Computed values

Task: estimate the vdW-DF-cx result for a Nb-for-Hf substitution (site 1 of 2) in HfSnS$_{4}$ (No. 156) (1 in 6) (remark: doubtful: it includes the strain energy of another functional's geometry).
Answer: substitutional energy 2.28 eV

Task: estimate the r2SCAN result for In$_{3}$AlP$_{2}$Sb$_{2}$ (No. 35).
Answer: ΔE$_{f}$ -0.29 eV per atom

Task: estimate the r2SCAN result for a neutral Pt vacancy (next to 12 Pt) in IrPt$_{7}$ (No. 225) (32-atom cell).
Answer: average outward displacement of the defect's nearest neighbors -0.072 Å and largest displacement of a host atom 0.072 Å

Q: What does PBEsol give for a Sc$_{3}$As$_{2}$S(10$\bar{1}$0) slab (No. 164) (9.8 Å film)?
A: The surface formation energy is 1.96 J m⁻².

Q: What does HSE06 give for a Sn-for-Bi substitution (site 4 of 4) in Bi$_{8}$Te$_{3}$ (No. 12) (1 in 24) (remark: doubtful: it includes the strain energy of another functional's geometry)?
A: The substitutional energy is 0.35 eV.

Q: What does HISS give for Ca2ZnGa7 (P-4m2)?
A: The N(E) within ~0.4 eV of E$_{F}$ is 0.175 states/eV per atom.

Q: What does HSE06 give for a HgTlCl(100) slab (No. 129) (10.9 Å film)?
A: The valence band maximum below the vacuum level is 5.00 eV.

Task: estimate the vdW-DF2 result for Fe$_{3}$GaSn$_{2}$ (No. 191).
Answer: highest spin magnetic moment among all atomic sites 1.898 μB

Q: What does r2SCAN give for AgBi$_{2}$O$_{3}$F (No. 11)?
A: The calculated bandgap is 1.83 eV.

Task: estimate the PBEsol result for a MnNiF$_{6}$(11$\bar{2}$0) slab (No. 148) (4.9 Å film).
Answer: valence band maximum below the vacuum level 7.88 eV

Q: What does r2SCAN give for a Ca$_{2}$Mg$_{3}$Ag(10$\bar{1}$0) slab (No. 194) (5.3 Å film)?
A: The surface formation energy is 0.70 J m⁻².

Task: estimate the r2SCAN result for a Sr$_{2}$P(11$\bar{2}$0) slab (No. 166) (4.5 Å film).
Answer: calculated bandgap 0.00 eV

Task: estimate the vdW-DF-C09 result for the (010) surface of AlCu (P21/m) (8.0 Å film).
Answer: N(E) within ~0.2 eV of E$_{F}$ 0.338 states/eV per atom

Q: What does rev-vdW-DF2 give for Pt substituting for Ti in 1T-TiS2 (P-3m1) (1 in 9) (remark: doubtful: it includes the strain energy of another functional's geometry)?
A: The substitutional energy is 3.51 eV.

Q: What does PET-OMat-S (machine-learned potential) give for MgY2Sc (P4mm)?
A: The frequency of the lowest Γ-point optical mode (negative values denote imaginary frequencies) is 96.70 1/cm.

Q: What does MS-PBEl give for Al$_{4}$P$_{2}$BiAs (No. 82)?
A: The cell volume per atom is 23.9 Å3/atom.

Q: What does LDA give for a Sr$_{2}$CN$_{2}$F$_{2}$(11$\bar{2}$0) slab (No. 164) (10.0 Å film)?
A: The valence band maximum below the vacuum level is 4.26 eV.

Q: What does HSE06 give for Rh substituting for Zn in ZnTe (F-43m) (1 in 16)?
A: The calculated energy separation between the highest filled and lowest empty states is 1.141 eV, the net spin magnetization integrated over the cell is 3 μB and the highest spin magnetic moment among all atomic sites is 1.681 μB.

Task: estimate the r2SCAN result for a calcium ruthenium trioxide(11$\bar{2}$0) slab (No. 167) (8.2 Å film).
Answer: total magnetic moment per atom 0.40 μ_B/atom

Task: estimate the PBEsol result for Cu substituting for Cd in Mg2CdZnTe4 (Amm2) (1 in 4) (remark: doubtful).
Answer: substitutional energy 1.37 eV

Q: What does r2SCAN give for a neutral Pt vacancy (5-fold site) in Ca$_{2}$RuPt$_{3}$Si$_{4}$ (No. 115) (30-atom cell, from the pure elements)?
A: The defect formation energy is 3.00 eV.

Q: What does LDA give for MgAgInSeS$_{2}$ (No. 8) (remark: doubtful: it includes the strain energy of another functional's geometry)?
A: The ΔE$_{f}$ is -0.73 eV per atom.

Q: What does GAM give for a Co$_{4}$Pt$_{4}$Ni(110) slab (No. 139) (11.2 Å film)?
A: The total magnetic moment per atom is 1.16 μ_B/atom.

Q: What does HSEsol give for a 2D slab of InSnCrF$_{6}$ (No. 143) (1 layer)?
A: The total magnetic moment per atom is 0.33 μ_B/atom.

Task: estimate the HISS result for an Y$_{5}$Ag(110) slab (No. 123) (10.0 Å film).
Answer: calculated bandgap 0.00 eV

Task: estimate the r2SCAN+D3(BJ)-ATM result for a Ga$_{4}$NP$_{2}$Sb(11$\bar{2}$0) slab (No. 156) (5.7 Å film).
Answer: surface formation energy 0.52 J m⁻²

Task: estimate the TM result for a neutral As-on-Ga antisite (next to 1 As and 3 P) in In$_{5}$Ga$_{2}$P$_{6}$As (No. 160) (42-atom cell, from the pure elements) (remark: doubtful: it includes the strain energy of another functional's geometry).
Answer: defect formation energy 1.90 eV

Task: estimate the r2SCAN+SOC result for a Ti$_{2}$Nb$_{2}$CN$_{3}$(010) slab (No. 12) (7.6 Å film).
Answer: N(E) within ~0.2 eV of E$_{F}$ 0.408 states/eV per atom

Q: What does r2SCAN give for a TaNbP$_{2}$(010) slab (No. 7) (9.4 Å film)?
A: The average nearest-neighbour interatomic distance is 2.470 Å, the film thickness measured between the outermost atomic centers is 8.483 Å and the minimum interatomic distance is 2.363 Å.

Q: What does DD-RSH-CAM give for a neutral Te-on-S antisite (site 3 of 3) in Pb8S5SeTe2 (P2/m) (32-atom cell)?
A: The calculated widest gap in the density of states around E$_{F}$ is 0.339 eV and the calculated energy separation between the highest filled and lowest empty states is 0.339 eV.

Task: estimate the r2SCAN result for Ni2Al9 (P21/c).
Answer: length of lattice vector a 6.145 Å, cell length b 6.224 Å and cell parameter along the c axis 8.603 Å

Task: estimate the HISS+SOC result for an AuCuGa$_{2}$O$_{4}$(11$\bar{2}$0) slab (No. 187) (6.0 Å film).
Answer: electron affinity 3.43 eV